SiGe in P6_3mc, -4.5% biaxial strain in the (0001) plane | Tersoff (force field) | ΔE vs. the undeformed cell: 57.80 meV atom⁻¹ | mean in-plane stress σ∥ (positive = tensile): -10.10 GPa
CoFeMn in I4mm, +2.25% shear strain between [100] and [001] | MACE-MPA-0 (machine-learned potential) | ΔE vs. the undeformed cell: 2.242 meV atom⁻¹ | shear stress: 2.850 GPa
Ru6NbTa in P4/mmm, +1.5% uniaxial strain along [100], other dimensions held | PET-OMat-S (machine-learned potential) | ΔE vs. the undeformed cell: 3.381 meV atom⁻¹ | applied uniaxial stress (σ > 0 for tension): 4.822 GPa
InAlN2 in P3m1, +0.5% uniaxial strain along [0001] | GGA-PBE | ΔE vs. the undeformed cell: 0.281 meV atom⁻¹ | applied uniaxial stress (σ > 0 for tension): 1.327 GPa
LaSO in Cmce, -1.5% biaxial strain in the (001) plane | GGA-PBEsol | ΔE vs. the undeformed cell: 4.625 meV atom⁻¹ | mean in-plane stress σ∥ (positive = tensile): -2.637 GPa
CdZn4S5 in P3m1, -2% biaxial strain in the (0001) plane | SevenNet-l3i5+D3(BJ) (machine-learned potential) | ΔE vs. the undeformed cell: 6.637 meV atom⁻¹ | mean in-plane stress σ∥ (positive = tensile): -2.645 GPa
WS2, freestanding sheet, +2% biaxial strain in its plane | GFN1-xTB (tight binding) | ΔE vs. the undeformed cell: 9.964 meV atom⁻¹ | avg. in-plane σ2D (tension > 0): 2.583 N/m
Ge3Si in P6_3mc, -2.4% biaxial strain in the (0001) plane | Tersoff (force field) | ΔE vs. the undeformed cell: 15.86 meV atom⁻¹ | mean in-plane stress σ∥ (positive = tensile): -4.987 GPa
hcp Cd, -1.5% biaxial strain in the (10-10) plane | CHGNet 0.3.0 (machine-learned potential) | ΔE vs. the undeformed cell: 0.518 meV atom⁻¹ | mean in-plane stress σ∥ (positive = tensile): -0.177 GPa
HfSiSe in P4/nmm, -1% biaxial strain in the (001) plane | r²SCAN (remark: doubtful) | ΔE vs. the undeformed cell: -2.725 meV atom⁻¹
InAu2 in Amm2, -1.5% biaxial strain in the (001) plane | GGA-PBE (remark: doubtful) | ΔE vs. the undeformed cell: 2.665 meV atom⁻¹
half-Heusler SnNiTi, +1.5% biaxial strain in the (001) plane | GGA-PBE | ΔE vs. the undeformed cell: 5.437 meV atom⁻¹ | mean in-plane stress σ∥ (positive = tensile): 3.434 GPa
Al4SbP3 in P-43m, +2% uniaxial strain along [001] | MACE-MPA-0+D3(BJ) (machine-learned potential) | ΔE vs. the undeformed cell: 1.897 meV atom⁻¹ | applied uniaxial stress (σ > 0 for tension): 1.433 GPa
Ni12FeMn3 in P4/mmm, +1.5% biaxial strain in the (001) plane | MEAM (force field) | ΔE vs. the undeformed cell: 3.426 meV atom⁻¹ | mean in-plane stress σ∥ (positive = tensile): 3.171 GPa
NbTaMgO6 in P-42_1m, -2.4% uniaxial strain along [001] | GGA-PBEsol | ΔE vs. the undeformed cell: 6.818 meV atom⁻¹ | applied uniaxial stress (σ > 0 for tension): -8.074 GPa
Hf3S4Se2 in P-3m1, +2% biaxial strain in the (0001) plane | PBE+D3(BJ) | ΔE vs. the undeformed cell: 8.375 meV atom⁻¹ | mean in-plane stress σ∥ (positive = tensile): 2.981 GPa